H2V2O5 (C2/m), (100) surface, 17.9 Å film | r²SCAN | vertical distance between the film's topmost and bottommost nuclei: 16.48 Å | minimum interatomic distance: 1.000 Å
Ca3Pt7Cu2 (C2/m, no. 12) | HSE | density of states within about 0.4 eV of the Fermi energy: 0.404 states/eV per atom
Sc2I3 (C2/m, no. 12), substitutional titanium on the scandium site (4-fold site), Ti doping level: 25% | DFT-LDA | total spin magnetic moment of the cell: 1 μ_B | maximum atom-resolved spin moment: 0.698 μ_B
BaCoP2O7 (P-1, no. 2), substitutional tin on the phosphorus site (site 2 of 2), 1 in every 8 substituted | r2SCAN+rVV10 | total spin magnetic moment of the cell: 13 μ_B | maximum atom-resolved spin moment: 2.864 μ_B
Ca8Zn3CdSi4 (Pm-3m) | GGA-PBEsol | formation energy: -0.37 eV per atom
Rb6Te5Se (P31m, no. 157) | SevenNet-0+D3(BJ) (machine-learned potential) (remark: doubtful: it relaxed to a cell whose proportions differ from the given one's by over 8%) | G_VRH: 7.87 GPa | isotropic Young's modulus in the Voigt–Reuss–Hill (VRH) scheme: 20.41 GPa | highest Γ-point phonon frequency of the simulation cell: 114.2 cm⁻¹ | ΔE_mix vs. P-62m RbSe and P-62m RbTe: 1.172 meV atom⁻¹ | ν_VRH: 0.296 | polycrystalline P-wave velocity: 2.614 km s⁻¹
ZnSnO3 (zinc metastannate) (Pnc2, no. 30) | MACE-MPA-0+D3(BJ) (machine-learned potential) | formation energy: -1.71 eV per atom
Mg4CdHgSe6 (P1, no. 1) | DFT-LDA (remark: doubtful: it includes the strain energy of another functional's geometry) | ΔE_mix vs. Cc Mg2CdSe3 and Cc Mg2HgSe3: 0.090 meV atom⁻¹
CaPtAl3 (Fmm2, no. 42) | r²SCAN | calculated E_g: 0.00 eV
Pt4Ni3Sn (I4/mmm, no. 139) | r²SCAN | density of states within about 0.2 eV of the Fermi energy: 0.843 states/eV per atom | spin polarization near the Fermi level: -57.81 % | maximum atom-resolved spin moment: 0.959 μ_B
Fe2Co2Al7 (C2/m, no. 12), substitutional platinum on the iron site, 1 in every 6 substituted | PBEsol+DMFT | largest screened d-shell local moment in the paramagnetic phase: 0.621 μ_B | largest instantaneous d-shell moment m_inst: 1.754 μ_B
V8Ga2PbSi (I4/mmm) | PET-OMAD-S (machine-learned potential) | formation energy: -0.08 eV per atom
Ti5V3Al2N6 (P3m1, no. 156), substitutional hafnium on the titanium site (site 3 of 5), Hf doping level: 20% | DFT-LDA | density of states within about 0.4 eV of the Fermi energy: 0.486 states/eV per atom
Ni8AgCu4Sn3 (Pmmm), Co substituting for Ni (next to 2 Ag, 4 Cu, 4 Ni and 2 Sn), 1 in 16 | r2SCAN+rVV10 | density of states within about 0.4 eV of the Fermi energy: 0.499 states/eV per atom
CsInBr3 (P-1), (010) surface, 22.5 Å film | MS1 | calculated E_g: 3.07 eV
AuSnInSe3 (Cmcm, no. 63) | GGA-PBEsol | lowest Γ-point phonon frequency excluding acoustic modes (imaginary reported as negative): 18.87 cm⁻¹